DFT results

amorphous phase of InGaZnO4 (270 K/ps quench), In atom (bonded to 5 O at 2.06 to 2.35 Å), quenched sample no. 4, free of defects | HSE06 on r2SCAN geometries (remark: such values missed their lab check, which had only other elements; a learned potential made the glass) | indium-115 quadrupolar coupling C_Q: 254 MHz